Computed values

With HSE06, we obtain for tetragonal CoNi$_{6}$Ga [P4/mmm] (remark: doubtful: it includes the strain energy of another functional's geometry) a ΔE$_{f}$ of -0.23 eV atom⁻¹.

Calculations on Sc6Zn6SnSi2 [C2/m] with vdW-DF-cx (remark: doubtful: it includes the strain energy of another functional's geometry) yield a ΔE$_{f}$ of -0.45 eV atom⁻¹.

Calculations on Ru6Al5Ge [Cmmm] with PET-MAD-S 1.6 (machine-learned potential) yield an average volume per atom of 13.3 Å3/atom.

Calculations on SrLaFe2O5 [P4/mmm] with PET-OMat-S (machine-learned potential) yield a lowest optical phonon frequency at Γ (imaginary shown as negative) of 30.94 1/cm.

With HSE06, we obtain for monoclinic GdYO$_{4}$ [Cm] (using the LuYO$_{4}$ cell parameters) an electron effective mass m* of 0.95 m_e.

With r²SCAN, we obtain for tetragonal CaInAlSe$_{4}$ [I$\bar{4}$] ((100) in-plane biaxial strain of -1%) an electron effective mass m* of 0.32 m_e.

Calculations on rhombohedral Ca$_{2}$Cu$_{3}$Ga [R$\bar{3}$m] with LDA yield an electronic density of states near the Fermi level (within about 0.2 eV) of 0.516 states/eV per atom.

Calculations on MnP-type IrSi [Pnma] (+3% uniaxial strain along [010]) with OFR2 yield an electronic density of states near the Fermi level (within about 0.2 eV) of 0.502 states/eV per atom, a strain-induced change in total energy of 3.508 meV per atom and a uniaxial stress (+ tensile, − compressive) of 1.966 GPa.

Calculations on monoclinic RbCrI$_{3}$ [C2/m] with PBEsol+DMFT yield a theoretical energy band gap of 1.04 eV.

Calculations on tetragonal Mg$_{2}$CdHgTe$_{4}$ [I$\bar{4}$] ((001) in-plane biaxial strain of +1.5%) with HSE06 yield an electron effective mass m* of 0.14 m_e.

Calculations on orthorhombic Co$_{6}$Sn$_{5}$Al [Cmmm] (spin-polarized, FM) with r2SCAN+rVV10 yield a net magnetization of 0.44 Bohr magnetons per atom.

With r²SCAN, we obtain for tetragonal Y$_{2}$Zn$_{2}$In [P4/mbm] (remark: doubtful) an electronic density of states near the Fermi level (within about 0.2 eV) of 0.739 states/eV per atom.